Simulation summary

Cd3 Se1 Sn1 Te3 in No. 38 / r2SCAN / ΔH_f: -0.42 eV atom⁻¹
Ba1 Hf1 Se3 in No. 140 / MS-PBEl (remark: doubtful: it includes the strain energy of another functional's geometry) / ΔH_f: -1.65 eV atom⁻¹